orthorhombic MoO3(100) deposited on rhombohedral KLaS2(10-14) by r2SCAN+rVV10 => work of interfacial separation 0.403 J/m2, minimum atom–atom distance between film and substrate 2.62 Å, interface dipole barrier 1.58 eV